Calculated properties

With DFT-r2SCAN, we obtain for an O atom (bonded to 1 In, 1 Ga and 1 Zn; 3.03 Å from the defect) at an O vacancy holding one H (charge +1; as H on metal; the missing O was bonded to 3 In and 1 Zn; nearest metals In at 2.1 Å, In at 2.3 Å, In at 2.4 Å, Zn at 2.4 Å and Zn at 3.0 Å) in amorphous InGaZnO4 (remark: not checked against measurements; a learned potential made the glass; without the cell's charged background, about 0.2 eV higher per unit of positive charge; with the core hole its sign may differ) an initial-state O 1s binding-energy shift (relative to its element's mean in the defect-free film) of -0.38 eV and an initial-state O 1s binding-energy shift (relative to the same atom without the defect) of 0.01 eV.